Computed values

cubic Co₃SnB in Pm3̄m
functional: r2SCAN
V/N: 11.5 Å³/atom

orthorhombic AgSn₂Te₃ in Immm
functional: r2SCAN
net spin moment: 0.00 μB per atom